Computed values

Q: What does r2SCAN molecular dynamics give for one impact of a neutral 25 eV Ar atom on clean Si(100)-p(2×2) with buckled dimers (incident along the normal, aimed at a point 0.1 Å from the highest Si atom, on a line that passes 0.10 Å from Si at the top and 1.82 Å from Si 1.4 Å below the top, slab at 0 K, depths below the host's highest atom, negative above it) (remark: one trajectory, not a mean)?
A: The ΔE$_{pot}$(t = 425.1 fs) is 10.96 eV.